Simulation summary

crystal	symmetry	case	theory	remark	result
Cu-Al compound Cu$_7$Al	Fm-3m, No. 225	constrained to the Rh$_7$Al lattice	optB88-vdW	-	near-Fermi-level density of states (DOS, window half-width ≈ 0.2 eV) 0.268 states/eV per atom
AlSb	P63/mmc	-	r2SCAN	doubtful	near-Fermi-level density of states (DOS, window half-width ≈ 0.2 eV) 0.304 states/eV per atom
Mg-Cu-La compound MgCuLa	P-62m, No. 189	-	HSE06	-	near-Fermi-level density of states (DOS, window half-width ≈ 0.2 eV) 0.699 states/eV per atom
Ba-Mg-Ga compound Ba$_2$Mg$_3$Ga	R-3m, No. 166	-	PBEsol	-	near-Fermi-level density of states (DOS, window half-width ≈ 0.2 eV) 0.826 states/eV per atom; Drude ħω_p (rms average over x, y and z) 3.331 eV; bare in-plane plasma frequency ω$_p$,ab 3.203 eV; c-axis unscreened plasma energy 3.573 eV; (ρλ)_avg over directions 18.84 10⁻¹⁶ Ω m²; ρλ figure of merit for basal-plane transport 20.57 10⁻¹⁶ Ω m²
InAg$_2$Sb (indium silver antimonide)	R-3m, No. 166	-	MS0	-	near-Fermi-level density of states (DOS, window half-width ≈ 0.2 eV) 0.356 states/eV per atom; ⟨v$_F$⟩ 8.891 10⁵ m/s
SrAuZnGa2	I-4m2	-	HSE06	-	near-Fermi-level density of states (DOS, window half-width ≈ 0.2 eV) 0.375 states/eV per atom
AuAg3	I4/mmm	-	r²SCAN+D3(BJ)	-	near-Fermi-level density of states (DOS, window half-width ≈ 0.2 eV) 0.256 states/eV per atom; ⟨v$_F$⟩ 13.46 10⁵ m/s
Mg-Ti-Pt compound MgTi$_2$Pt$_2$	Immm, No. 71	-	PBEsol	-	near-Fermi-level density of states (DOS, window half-width ≈ 0.2 eV) 0.897 states/eV per atom; spin polarisation near the Fermi level 38.27 %; Hill shear modulus 46.83 GPa; Hill Young's modulus E$_H$ 127.5 GPa; maximum local spin moment 0.320 μ_B; Drude ħω_p (rms average over x, y and z) 3.364 eV
Ba-Mg-Ag-Bi compound BaMgAgBi	F-43m, No. 216	-	r2SCAN	-	near-Fermi-level density of states (DOS, window half-width ≈ 0.2 eV) 0.161 states/eV per atom; ⟨v$_F$⟩ 5.022 10⁵ m/s
Ca-Zn-Al-Sn compound Ca$_3$ZnAl$_3$Sn$_2$	P-62m, No. 189	-	HSEsol	-	near-Fermi-level density of states (DOS, window half-width ≈ 0.2 eV) 0.291 states/eV per atom
L10 PdCu	-	-	HSE06	-	near-Fermi-level density of states (DOS, window half-width ≈ 0.2 eV) 0.209 states/eV per atom; ⟨v$_F$⟩ 9.392 10⁵ m/s
HfZrTi$_2$N$_4$ (hafnium zirconium titanium nitride)	Pmm2, No. 25	-	PBEsol	-	near-Fermi-level density of states (DOS, window half-width ≈ 0.2 eV) 0.271 states/eV per atom; Hill shear modulus 155.0 GPa; Hill Young's modulus E$_H$ 391.7 GPa; polycrystalline Poisson's ratio ν (Hill average) 0.263; longitudinal wave velocity of the polycrystalline aggregate 7.600 km/s; S-wave velocity of the polycrystalline material 4.308 km/s